Computed values

Crystal; Symmetry; System; Method; Ordering energy by a learned potential, in cells that it relaxed and DFT didn't [meV per atom]
Ti2VPd; P4/mmm; pair: Ti V; a learned potential, in random cells that it relaxed and DFT didn't; 93
CsCl-type RhZn; -; pair: Rh Zn; a learned potential, in random cells that it relaxed and DFT didn't; 216